DFT results

1. interstitial Sb atom in organosilicate glass (SiCOH) with CH3:Si = 1:1, charge 0, mean over cells: r2SCAN meta-GGA (remark: the glass is a bond-switching model; an electronic state is unsure) QTAIM charge of Sb at the transition state of migration 0.14 e, net spin moment at the migration saddle point 1.7 μ_B, nearest-neighbour distance of Sb at the migration saddle point 2.35 Å, transition-state strain energy of the glass matrix for migration 1.27 eV
2. interstitial Sb impurity in carbon-doped silicon oxide (SiCOH) with 2 CH3 per 3 Si, charge 0, mean over cells: r2SCAN meta-GGA (remark: the glass is a bond-switching model) QTAIM charge of Sb at the transition state of migration 0.11 e, net spin moment at the migration saddle point 1 μ_B, nearest-neighbour distance of Sb at the migration saddle point 2.42 Å, transition-state strain energy of the glass matrix for migration 1.41 eV
3. one Sb atom on a free-standing trigonal-prismatic (1H) NbS2 monolayer missing one S atom from its upper face, where it lands from above: rev-vdW-DF2 Bader charge on the Sb atom 0.45 e, site-projected moment of Sb (Hirshfeld scheme) 0.00 μ_B, total magnetic moment 0 μ_B, nearest-neighbour Sb–Nb distance 2.94 Å
4. isolated Sb atom on unsupported graphene with a 21.8° tilt GB made up of five- and seven-membered rings, where it lands: r2SCAN+rVV10 Bader charge on the Sb atom 0.02 e, site-projected moment of Sb (Hirshfeld scheme) 2.85 μ_B, total magnetic moment 3 μ_B, nearest-neighbour Sb–C distance 3.64 Å
5. an extra Sb atom in amorphous Al2O3, charge +1, mean over cells' lowest sites: r2SCAN meta-GGA (remark: a learned potential made the glass) Bader charge on the Sb atom 0.66 e, total magnetic moment 0 μ_B
6. SiC (P63mc), Sb on Si's site at the quadruple Shockley stacking fault (4,4) on (0001), 4H polytype, Zhdanov numbers counted towards the Si face, charge +1: r2SCAN (VASP) Bader charge of Sb at the site nearest the fault plane 1.7 e, distance from Sb on the site closest to the fault plane to its nearest C neighbor 2.062 Å, off-center displacement of Sb at the site closest to the fault plane 0.00 Å, Bader charge on Sb in the bulk-like region far from the fault 1.7 e, distance from Sb to its nearest C neighbor in the bulk-like region far from the fault 2.062 Å, off-site shift Δr(Sb) at a site remote from the fault 0.00 Å
7. cubic Cu (Fm-3m), decohesion at a (100) layer of antimony atoms substituting for copper, 3.92 Sb per nm² or 1 per 4 primitive cells of the plane, neutral cell, cut between atomic planes 1.79 Å apart, with Sb on the relaxed surface after cleaving: r2SCAN meta-GGA Bader charge on Sb 0.00 e, shortest Sb-Cu interatomic distance 2.597 Å, height of antimony relative to the outermost substrate atom 0.60 Å
8. cubic C (Fd-3m), Sb_C at the (111) CTB, charge 0, with its carrier, as in a heavily doped crystal: r2SCAN meta-GGA Bader charge of Sb at the site nearest the fault plane 2.02 e, distance between antimony and its closest atom, for Sb on the site nearest the fault plane 1.879 Å, Bader charge on Sb in the bulk-like region far from the fault 2.04 e, shortest interatomic distance to Sb at a site far from the fault 1.875 Å, relaxation volume Ω_rel in the bulk-like region distant from the fault 18.1 Å^3